With rev-vdW-DF2, we obtain for an adlayer of AlF on Al-terminated D023-ZrAl3(110) (1.47 nm² cell) (remark: lies above a mixture of thinner and denser layers in rev-vdW-DF2) a work function at a coverage of 2.0 per nm² of 4.86 eV, an average Bader charge per adsorbate at a coverage of 2.0 nm⁻² of -0.14 e, a work function at a coverage of 4.1 per nm² of 4.32 eV, an average Bader charge per adsorbate at a coverage of 4.1 nm⁻² of -0.19 e, a work function at a coverage of 6.1 per nm² of 5.14 eV and a work function at a coverage of 8.2 per nm² of 4.84 eV. Calculations on a freestanding 0.8 nm (10-10) film of trigonal Pd2Al3 (space group P-3m1) (7-atomic-layer slab with two Al-terminated surfaces) with PBEsol on rescaled r2SCAN geometries (remark: this method missed its lab check on elements' work functions) yield an electron work function of 4.02 eV. Calculations on an adlayer of atomic Cl on Al/Cu-terminated θ-CuAl2(101) (1.41 nm² cell) with rev-vdW-DF2 yield a work function at a coverage of 0.7 per nm² of 4.71 eV, an average Bader charge per adsorbate at a coverage of 0.7 nm⁻² of -0.77 e, a work function at a coverage of 2.8 per nm² of 4.96 eV, an average Bader charge per adsorbate at a coverage of 2.8 nm⁻² of -0.75 e, a work function at a coverage of 4.3 per nm² of 5.04 eV and an average Bader charge per adsorbate at a coverage of 4.3 nm⁻² of -0.74 e. Calculations on a freestanding 0.42 nm (110) film of cubic OsAl (space group Pm-3m) (2-atomic-layer-thick film) with DFT-r2SCAN (remark: this method missed its lab check on elements' work functions) yield an electron work function of 4.76 eV. Calculations on a free-standing [001] NW (diameter 1.28 nm) of orthorhombic titanium disilicide (space group Fddd) (a shortest and c longest, Ti26Si52 per period, 78 atoms in total) with PBEsol on rescaled r2SCAN geometries (remark: this method missed its lab check on elements' work functions; partly reconstructed from the ideal cut) yield an electron work function of 3.87 eV. With rev-vdW-DF2, we obtain for adsorbed SiF on the Si/Ti-terminated (0001) surface of Ti5Si3 (1.44 nm² surface supercell) a work function at a coverage of 9.7 per nm² of 6.52 eV, an average Bader charge per adsorbate at a coverage of 9.7 nm⁻² of -0.22 e, a work function at a coverage of 12.5 per nm² of 6.50 eV, an average Bader charge per adsorbate at a coverage of 12.5 nm⁻² of -0.21 e, a work function at a coverage of 13.2 per nm² of 6.33 eV and an average Bader charge per adsorbate at a coverage of 13.2 nm⁻² of -0.22 e. With RPBE//r2SCAN+rVV10, we obtain for bare Ag(111) following nitrogen adsorption, 3.5 × 10¹⁴ cm⁻² N added (surface unit cell of 0.86 nm²) (remark: a rebuilt layer, which a real surface needn't reach; r2SCAN+rVV10 missed its lab check on level shifts) an E_vac − EF of 4.66 eV and a change in surface work function compared with the surface before modification of 0.40 eV. Calculations on bare ZrN(100) following iodine adsorption, 4.8 × 10¹⁴ cm⁻² I added (surface unit cell of 0.84 nm²) with RPBE//r2SCAN+rVV10 yield an E_vac − EF of 5.15 eV and a change in surface work function compared with the surface before modification of 3.02 eV.